First-principles data

Within DFT (PBEsol), rhombohedral Nb<sub>2</sub>Zr<sub>2</sub>SrBa<sub>2</sub>O<sub>12</sub> in R-3m is found to have a density of 5.671 g/cm³, a mean distance to the nearest neighbour of 2.145 Å, a lattice constant a of 5.788 Å, a lattice constant c of 27.93 Å, a mean distance from Sr to its 12 nearest neighbours of 2.842 Å and a mean distance from Ba to its 12 nearest neighbours of 2.881 Å.